At the DFT (PBEsol) level, diffusion of the pair of substitutional S and a vacancy on Co sites along the coincidence interface of Si-terminated CoSi2(111) with β-Si3N4(0001) (matched at 4:1 surface cells, rotated by 0°, Si3N4 strained by -1.2% and -1.2%) (remark: the same calculation in r2SCAN missed its lab check; an idealized interface; may depend on the cell's width; depends on the coverage, as the cell is narrow) shows a defect segregation energy with respect to bulk CoSi$_{2}$ (negative = bound) of -0.70 eV.